Computed values

a-HfO2 with an OH site density of 6.7 sites/nm², reaction C6H13S* + H2O → HexSH + OH* at a full inhibitor layer of hexanethiol (bound by HexSH + OH* → C6H13S* + H2O; 4.2 per nm²), 1.19 nm² of surface per supercell | r2SCAN+rVV10 (remark: one patch of a glass that a learned potential made) | d_TS(H–S) of the bond formed in the reaction 1.40 Å | d_TS(O–Hf) of the bond formed in the reaction 2.15 Å | d_TS(O–H) of the bond cleaved in the reaction 1.61 Å | S-Hf interatomic distance at the TS geometry (shorter of two bonds broken in the reaction) 2.75 Å | sulfur–hafnium distance in the transition state for the longer of the two such bonds broken in the reaction 2.89 Å | lower bound on the saddle-point imaginary frequency 290 cm-1